Σ75 52.2° asymmetric (3 -4 0)/(2 -11 10) GB in fcc Cu with segregated S, lowest arrangement found, 4.17 solute atoms per nm²
functional: r2SCAN
remark: not checked against measurements; the solute changed the boundary's structure; a lower structure may exist
segregation energy from its most stable site in bulk Cu (negative if bound) (mean per solute atom): -1.11 eV